Simulation summary

- GaAl3Sb3As [R3m]: r2SCAN hole mass (harmonic mean over directions) 0.166 m_e
- ordered NiTe0.25S0.75 [Pm], +0.75% [100] uniaxial strain: HSE06 density of states within about 0.2 eV of the Fermi level 0.493 states/eV per atom